Compound  Case  Theory  Remark  Result
TiN(111), with a full layer of NH in the places of the next N  tetrakis(ethylmethylamido)hafnium adsorbed, 1.47 nm² cell  optB88-vdW//r2SCAN+rVV10  not checked against measurements  non-dissociative adsorption energy (negative if bound) -1.18 eV
a-HfO$_{2}$ (6.7 OH/nm²)  HfCl4 adsorbed on a full inhibitor layer of octylphosphonic acid (bound by OctPO3H2 + OH* → PC8H17O3* + H* + H2O; 5.0 per nm²), at a gas pressure of 10 Pa, in a 1.19 nm² simulation cell  transition-state theory on ωB97M-V//r2SCAN+rVV10  not checked against measurements; one patch of a glass that a learned potential made; the reference layer relaxed to a lower form; with estimated vibrations  log10 of the equilibrium fractional coverage by the intact molecule at 250 °C, ignoring reactions -9.5
amorphous SiO2 with 4.1 OH per nm²  reaction [C6H5O3P]H* + MoO2Cl2 → [C6H5O3P]MoO2Cl* + HCl at a full inhibitor layer of phenylphosphonic acid (bound by PhPO3H2 + OH* → PC6H6O3* + H2O; 3.4 per nm²), 1.45 nm² cell, gas at 10 Pa  transition-state theory on optB88-vdW//r2SCAN+rVV10  not checked against measurements; one patch of a glass that a learned potential made; the slab has a lower form; with estimated vibrations  log10 of the net turnover frequency in s⁻¹ at 250 °C, neglecting competing reactions -1.3; log10 of the net turnover frequency in s⁻¹ at 400 °C, neglecting competing reactions -1.2; log10 of the net turnover frequency in s⁻¹ at 550 °C, neglecting competing reactions -1.1